Relaxed structures from a DFT study of these cases:
- tricarbonyl(trimethylenemethane)ruthenium adsorbed on β-Si3N4(0001) with 6.0 Cl and 6.0 NH per nm²
- the reaction Ru(tmm)(CO)3 → Ru(tmm)(CO)2* + CO (Ru(tmm)(CO)3 = tricarbonyl(trimethylenemethane)ruthenium) on β-Si3N4(0001) with 6.0 Cl and 6.0 NH per nm²

They can include metastable forms and reference structures, such as a clean host or a free molecule. Learned potentials proposed many of the starting structures, and made any amorphous part.

A slab (C6Cl9H33N60O2RuSi45), relaxed in r2SCAN+rVV10 with the first 60 atoms held:
156
Lattice="13.1581 0 0 -6.5791 11.3953 0 0 0 30" pbc="T T F"
H 10.907 0.976 6
H 6.859 1.361 6
H 1.971 1.461 6
H 4.328 4.775 6
H 0.28 5.159 6
H 8.55 5.26 6
H -2.251 8.573 6
H 6.859 8.958 6
H 1.971 9.058 6
H 4.546 1.866 6.36
H -0.657 2.727 6.36
H 9.268 3.005 6.359
H -2.033 5.664 6.36
H 5.922 6.525 6.36
H 2.69 6.803 6.359
H 4.546 9.463 6.36
H -0.657 10.323 6.36
H -3.89 10.602 6.359
N 8.772 0 7.197
Si 10.487 0.212 7.197
Si 7.731 1.378 7.197
Si 1.52 2.207 7.197
N -0.203 2.392 7.197
N 4.609 2.426 7.197
N 8.752 2.779 7.197
N 2.193 3.798 7.197
Si 3.908 4.011 7.197
Si 1.152 5.177 7.197
Si 8.099 6.006 7.197
N -1.97 6.225 7.197
N 6.376 6.19 7.197
N 2.173 6.577 7.197
N -4.386 7.597 7.197
Si -2.672 7.809 7.197
Si 7.731 8.975 7.197
Si 1.52 9.804 7.197
N -0.203 9.989 7.197
N 4.609 10.023 7.197
N -4.406 10.375 7.197
N 4.386 0 8.649
N 10.985 1.02 8.649
N 1.97 1.372 8.649
N 6.782 1.406 8.649
Si 5.059 1.591 8.649
Si -1.152 2.42 8.649
Si 9.251 3.586 8.649
N -2.193 3.798 8.649
N 4.406 4.818 8.649
N 0.203 5.205 8.649
N 8.549 5.171 8.649
Si -1.52 5.39 8.649
Si 5.427 6.218 8.649
Si 2.672 7.384 8.649
N 4.386 7.597 8.649
N -2.173 8.617 8.649
N 1.97 8.969 8.649
N 6.782 9.003 8.649
Si 5.059 9.188 8.649
Si -1.152 10.017 8.649
Si -3.908 11.183 8.649
N 8.773 0 10.103
Si 10.489 0.206 10.099
Si 7.736 1.384 10.098
Si 1.513 2.209 10.098
N -0.214 2.392 10.098
N 4.616 2.418 10.096
N 8.755 2.79 10.098
N 2.193 3.8 10.108
Si 3.91 4.004 10.099
Si 1.158 5.184 10.098
Si 8.091 6.008 10.098
N -1.959 6.217 10.097
N 6.363 6.186 10.098
N 2.176 6.589 10.101
N -4.386 7.597 10.104
Si -2.67 7.802 10.098
Si 7.735 8.98 10.099
Si 1.513 9.806 10.098
N -0.214 9.985 10.097
N 4.617 10.016 10.098
N -4.406 10.387 10.096
N 1.984 1.385 11.549
N 6.784 1.39 11.548
N -2.187 8.619 11.549
N 10.97 1.028 11.55
Si 5.068 1.581 11.552
Si -1.16 2.415 11.557
Si 9.248 3.598 11.557
N -2.193 3.8 11.648
N 4.389 4.821 11.553
N 0.209 5.192 11.555
N 8.561 5.183 11.55
Si -1.511 5.388 11.558
Si 5.418 6.211 11.559
Si 2.669 7.399 11.562
N 1.982 8.982 11.551
N 6.785 8.986 11.551
Si 5.069 9.186 11.559
Si -1.16 10.008 11.556
Si -3.91 11.192 11.556
N -2.195 11.391 11.64
N 4.385 7.597 11.65
N -0.138 2.399 12.921
N 4.57 2.466 12.916
N 8.718 2.729 12.921
N 6.437 6.192 12.923
N -2.006 6.278 12.922
N 2.144 6.53 12.936
N -0.142 9.993 12.92
N 4.578 10.08 12.923
N -4.436 10.319 12.919
Si 10.463 0.223 12.992
Si 7.732 1.36 12.992
Si 1.541 2.221 12.992
Si 3.897 4.01 12.997
Si 1.172 5.156 12.984
Si 8.115 6.022 12.993
Si -2.696 7.82 12.993
Si 7.732 8.952 12.995
Si 1.537 9.826 12.992
N 8.772 0.007 13.052
N 2.198 3.799 13.076
N 8.77 7.597 13.058
H 4.591 1.944 13.783
H -0.605 2.616 13.792
H 9.168 2.997 13.787
H -2.073 5.734 13.773
H 5.982 6.465 13.786
H 2.613 6.785 13.798
H 4.574 9.552 13.787
H -0.6 10.242 13.787
H -3.966 10.571 13.78
Cl 10.964 1.106 14.796
Cl 2.047 1.332 14.787
Cl 6.723 1.352 14.795
Cl 4.425 4.862 14.792
Cl 0.088 5.138 14.793
Cl 8.634 5.149 14.796
Cl -2.193 8.699 14.789
Cl 6.719 8.944 14.794
Cl 2.051 8.966 14.789
H 1.288 2.98 16.951
C 2.635 6.594 16.962
O 3.679 7.082 16.992
Ru 0.939 5.809 17.165
H -1.062 3.757 17.317
C 0.047 7.464 17.308
O -0.464 8.469 17.538
C 1.608 3.714 17.681
H 2.638 3.647 18.009
C -0.673 4.482 18.024
C 0.641 4.298 18.544
H -1.406 5.005 18.625
C 1.133 5.449 19.267
H 2.157 5.438 19.62
H 0.438 6.013 19.878

A slab (C7Cl9H33N60O3RuSi45), relaxed in r2SCAN+rVV10 with the first 60 atoms held:
158
Lattice="13.1581 0 0 -6.5791 11.3953 0 0 0 30" pbc="T T F"
H 10.907 0.976 6
H 6.859 1.361 6
H 1.971 1.461 6
H 4.328 4.775 6
H 0.28 5.159 6
H 8.55 5.26 6
H -2.251 8.573 6
H 6.859 8.958 6
H 1.971 9.058 6
H 4.546 1.866 6.36
H -0.657 2.727 6.36
H 9.268 3.005 6.359
H -2.033 5.664 6.36
H 5.922 6.525 6.36
H 2.69 6.803 6.359
H 4.546 9.463 6.36
H -0.657 10.323 6.36
H -3.89 10.602 6.359
N 8.772 0 7.197
Si 10.487 0.212 7.197
Si 7.731 1.378 7.197
Si 1.52 2.207 7.197
N -0.203 2.392 7.197
N 4.609 2.426 7.197
N 8.752 2.779 7.197
N 2.193 3.798 7.197
Si 3.908 4.011 7.197
Si 1.152 5.177 7.197
Si 8.099 6.006 7.197
N -1.97 6.225 7.197
N 6.376 6.19 7.197
N 2.173 6.577 7.197
N -4.386 7.597 7.197
Si -2.672 7.809 7.197
Si 7.731 8.975 7.197
Si 1.52 9.804 7.197
N -0.203 9.989 7.197
N 4.609 10.023 7.197
N -4.406 10.375 7.197
N 4.386 0 8.649
N 10.985 1.02 8.649
N 1.97 1.372 8.649
N 6.782 1.406 8.649
Si 5.059 1.591 8.649
Si -1.152 2.42 8.649
Si 9.251 3.586 8.649
N -2.193 3.798 8.649
N 4.406 4.818 8.649
N 0.203 5.205 8.649
N 8.549 5.171 8.649
Si -1.52 5.39 8.649
Si 5.427 6.218 8.649
Si 2.672 7.384 8.649
N 4.386 7.597 8.649
N -2.173 8.617 8.649
N 1.97 8.969 8.649
N 6.782 9.003 8.649
Si 5.059 9.188 8.649
Si -1.152 10.017 8.649
Si -3.908 11.183 8.649
N 8.772 0 10.105
Si 10.489 0.205 10.099
Si 7.736 1.384 10.098
Si 1.512 2.209 10.098
N -0.215 2.389 10.098
N 4.617 2.419 10.097
N 8.755 2.79 10.097
N 2.193 3.799 10.105
Si 3.909 4.004 10.097
Si 1.157 5.183 10.099
Si 8.091 6.008 10.098
N -1.962 6.217 10.098
N 6.364 6.187 10.098
N 2.176 6.588 10.098
N -4.386 7.597 10.105
Si -2.67 7.803 10.098
Si 7.735 8.981 10.099
Si 1.513 9.806 10.099
N -0.214 9.986 10.097
N 4.618 10.015 10.098
N -4.404 10.387 10.097
N 4.39 4.823 11.55
N 8.561 5.182 11.55
N 4.386 0 11.644
N 10.968 1.025 11.552
N 1.982 1.383 11.55
N 6.786 1.391 11.55
Si 5.07 1.586 11.555
Si -1.161 2.412 11.558
Si 9.249 3.597 11.557
N -2.193 3.799 11.648
N 0.207 5.188 11.551
Si -1.51 5.386 11.558
Si 5.419 6.212 11.558
Si 2.669 7.396 11.559
N 4.386 7.597 11.648
N -2.19 8.623 11.55
N 1.982 8.981 11.552
N 6.786 8.988 11.552
Si 5.07 9.185 11.559
Si -1.16 10.01 11.556
Si -3.909 11.194 11.556
N -0.143 2.39 12.923
N 4.576 2.476 12.92
N 8.721 2.726 12.921
N 6.437 6.191 12.924
N -2 6.279 12.922
N 2.144 6.523 12.924
N -0.143 9.993 12.921
N 4.578 10.076 12.925
N -4.434 10.323 12.922
Si 10.464 0.219 12.994
Si 7.735 1.357 12.992
Si 1.536 2.221 12.992
Si 3.884 4.014 12.988
Si 1.156 5.155 12.993
Si 8.116 6.023 12.99
Si -2.692 7.819 12.994
Si 7.737 8.955 12.993
Si 1.535 9.819 12.995
N 8.771 0.001 13.061
N 2.191 3.797 13.059
N -4.385 7.598 13.059
H 4.572 1.947 13.782
H -0.599 2.656 13.786
H 9.184 2.985 13.783
H -1.998 5.753 13.787
H 5.983 6.47 13.785
H 2.596 6.792 13.789
H 4.566 9.544 13.787
H -0.603 10.242 13.787
H -3.972 10.582 13.784
Cl 10.964 1.101 14.798
Cl 2.048 1.349 14.797
Cl 6.726 1.362 14.801
Cl 4.385 4.892 14.79
Cl 0.145 5.149 14.798
Cl 8.63 5.148 14.793
Cl -2.192 8.698 14.795
Cl 2.045 8.947 14.794
Cl 6.73 8.952 14.798
O 4.412 7.508 16.725
H 5.916 3.976 17.013
H 7.711 4.031 17.391
C 5.199 7.048 17.42
O -4.167 7.521 17.468
C 6.698 4.242 17.712
C 8.029 7.076 17.896
Ru 6.452 6.279 18.637
H 4.274 4.443 18.805
C 6.412 4.251 19.111
C 5.098 4.694 19.461
H 8.489 4.554 19.66
C 7.463 4.758 19.938
C 6.181 7.574 20.015
H 4.852 4.827 20.507
O 6.019 8.316 20.871
H 7.274 4.897 20.996
